1. zinc-blende GeSi (F-43m), Se on Ge's site: DD-RSH-CAM (remark: unreliable, as a larger cell changes the relaxation energy greatly) average phonon energy ⟨ħω⟩ for electron trapping at a defect of charge +2 34 meV